Calculated properties

Calculations on interstitial O at the 1/2⟨110⟩ edge dislocation in Ag (space group Fm-3m) (Burgers vector 1/2⟨110⟩, line along ⟨112⟩, glide plane (111), one defect per 9.9 Å of line) with GGA-PBEsol yield a dNN(O) in the bulk of 2.21 Å and a Lowdin charge of O, bulk of -1.02 e.